PBE predicts that tetragonal Ag4AsI in I4/mmm has a theoretical density of 7.342 g/cm^3, an average nearest-neighbour interatomic distance of 2.918 Å, a unit-cell edge length a of 5.950 Å and a ⟨d⟩ from the Ag site to its 8 NNs of 2.947 Å.
rev-vdW-DF2 predicts that hexagonal TaWSe4 in P-6m2 (uniaxially strained by -0.75% along [11-20]) has an electronic density of states near the Fermi level (within about 0.2 eV) of 0.419 states/eV per atom.